{"formula": "H₃PO₄-mediated Si–N bond hydrolysis in Si(NH₂)₃–NHSi(CH₃)₃ (SiCN cluster model) in water", "case": "plus 3 explicit H2O, etchant conc. 1 M, proceeding associatively", "xc": "PBE0-D3(BJ)/SMD//B3LYP-D4", "remark": "this method missed its lab check", "TS4 Gibbs free energy w.r.t. reactants at infinite separation (Si–O bond making, 25 °C) [kJ mol⁻¹]": -27.3, "ΔG(separated reactants → adduct Int4) at 25 °C [kJ mol⁻¹]": -60.0, "free energy of intermediate 5 (adduct) at 25 °C with respect to the separated reactants [kJ mol⁻¹]": -76.8, "Gibbs energy of the sixth transition state relative to the separated reactants (H transfer, 25 °C) [kJ/mol]": -75.6, "relative free energy ΔG of the adduct intermediate Int6 at 25 °C with the separated reactants taken as zero [kJ mol⁻¹]": -99.5, "Gibbs energy of the seventh transition state relative to the separated reactants (Si-N breaks, 25 °C) [kJ/mol]": -46.7}